Calculated properties

crystal, symmetry, theory, result
Yb(NO3)3, P21/c, r2SCAN+rVV10, b-axis hole effective mass 2.6 mₑ
C9H11N3O2S, Cc, r2SCAN+rVV10, b-axis hole effective mass 7.7 mₑ; hole effective mass at 4° from [101] 13 mₑ